1. hexagonal BaSr₂In₆ (space group P6/mmm): r²SCAN barium 5p occupation number per atom 6.0, Ba 5p-band center vs. EF (occupied states) -13.84 eV, indium 5s occupation number per atom 1.2, In 5s-band center vs. EF (occupied states) -5.77 eV, indium 5p occupation number per atom 2.6, In 5p-band center vs. EF (occupied states) -1.95 eV
2. CrP4 (space group C2/c): r²SCAN chromium 3d occupation number per atom 5.3, Cr 3d-band center vs. EF (occupied states) -2.47 eV, phosphorus 3p occupation number per atom 3.4, P 3p-band center vs. EF (occupied states) -5.01 eV
3. K4U3NbO12 (space group Im-3m): r2SCAN+U niobium 4d occupation number per atom 2.5, centre of gravity of the occupied Nb 4d states with respect to the top of the valence band -3.89 eV, oxygen 2p occupation number per atom 4.7, centre of gravity of the occupied O 2p states with respect to the top of the valence band -2.78 eV
4. K3Ac3ZrS8 (space group R-3m): r2SCAN+rVV10 sulfur 3p occupation number per atom 4.8, centre of gravity of the occupied S 3p states with respect to the top of the valence band -1.13 eV
5. TlMnNpSe3 (space group P21/m): r2SCAN+rVV10 neptunium 5f occupation number per atom 4.2, centre of gravity of the occupied Np 5f states with respect to the top of the valence band -0.66 eV, selenium 4p occupation number per atom 4.6, centre of gravity of the occupied Se 4p states with respect to the top of the valence band -3.07 eV
6. C15H14F3N3O3 (space group P-1): r2SCAN+rVV10 carbon 2p occupation number per atom 2.6, centre of gravity of the occupied C 2p states with respect to the top of the valence band -5.19 eV, hydrogen 1s occupation number per atom 0.7, centre of gravity of the occupied H 1s states with respect to the top of the valence band -5.58 eV, oxygen 2p occupation number per atom 4.4, centre of gravity of the occupied O 2p states with respect to the top of the valence band -4.32 eV
7. LaAu2Ga3 (space group C2/m): r²SCAN gallium 4s occupation number per atom 1.2, Ga 4s-band center vs. EF (occupied states) -6.40 eV, gallium 4p occupation number per atom 2.1, Ga 4p-band center vs. EF (occupied states) -3.38 eV
8. monoclinic La₆Ru₂Au (space group C2/m): r²SCAN lanthanum 5d occupation number per atom 2.3, La 5d-band center vs. EF (occupied states) -1.62 eV, lanthanum 4f occupation number per atom 0.2, La 4f-band center vs. EF (occupied states) -1.58 eV, ruthenium 4d occupation number per atom 7.3, Ru 4d-band center vs. EF (occupied states) -2.17 eV
9. C11H10BF2IN2 (space group P-1): r2SCAN+rVV10 nitrogen 2p occupation number per atom 3.5, centre of gravity of the occupied N 2p states with respect to the top of the valence band -5.66 eV, iodine 5p occupation number per atom 4.9, centre of gravity of the occupied I 5p states with respect to the top of the valence band -2.15 eV, fluorine 2p occupation number per atom 5.5, centre of gravity of the occupied F 2p states with respect to the top of the valence band -4.96 eV
10. tetragonal Cs₂RhCl₂F₄ (space group I4/mmm): r²SCAN fluorine 2p occupation number per atom 5.6, centre of gravity of the occupied F 2p states with respect to the top of the valence band -3.72 eV
11. orthorhombic ZrPdPt (space group Cmcm): r²SCAN zirconium 4d occupation number per atom 2.9, Zr 4d-band center vs. EF (occupied states) -3.00 eV, palladium 4d occupation number per atom 9.3, Pd 4d-band center vs. EF (occupied states) -3.10 eV, platinum 5d occupation number per atom 8.9, Pt 5d-band center vs. EF (occupied states) -3.95 eV
12. YMnZn11 (space group C2/m): r²SCAN yttrium 4d occupation number per atom 3.0, Y 4d-band center vs. EF (occupied states) -2.16 eV, manganese 3d occupation number per atom 5.8, Mn 3d-band center vs. EF (occupied states) -3.10 eV, zinc 3d occupation number per atom 10, Zn 3d-band center vs. EF (occupied states) -7.74 eV